Calculated properties

DFT (PBEsol) predicts that Al₅P₃As₂ in I4̄m2, No. 119 has a ΔHf of -0.52 eV per atom. DFT (PBEsol) gives NiRhAl2 in Fm-3m (remark: without LO-TO splitting) an ω_max(Γ) of 335 cm^-1. HSE06 hybrid DFT gives Li₂AlGaSe₄ in I4̄, No. 82 a ΔHf of -1.14 eV per atom. r2SCAN meta-GGA predicts that Sn₄AsI₅ in C2/m, No. 12 has a direction-averaged hole mass mh (harmonic mean) of 0.138 mₑ.